First-principles data

Q: What does DFT (LDA) give for MgZnIn in P6̄2m?
A: The volume is 19 Å³ per atom.

Q: What does DFT-PBEsol give for TaAl3 in Pm-3m?
A: The density of states within about 0.2 eV of the Fermi level is 0.547 states/eV per atom, the mean Fermi velocity is 5.698 10⁵ m/s, the Drude plasma energy (mean over directions) is 6.224 eV and the resistivity times mean free path, ρλ (mean over directions) is 8.726 10⁻¹⁶ Ω m².

Q: What does SevenNet-l3i5 (machine-learned potential) give for MnFe₃ in Pm3̄n?
A: The volume is 11 Å³ per atom.

Task: estimate the OFR2 result for TiPd₃ in I4/mmm.
Answer: calculated band gap 0.0 eV